Simulation summary

- non-crystalline In–Ga–Zn oxide with [In]:[Ga]:[Zn] = 2:1:3, In atom (bonded to 5 O; 3.04 Å from the defect) at an O vacancy (charge +2; the missing O was bonded to 2 In and 1 Zn; nearest metals Zn at 2.4 Å, Zn at 2.6 Å, In at 2.7 Å, In at 3.0 Å and In at 3.1 Å): LAK on r2SCAN geometries (remark: such values missed their lab check, which had only other elements; a learned potential made the glass) ¹¹⁵In quadrupolar coupling constant C_Q -180 MHz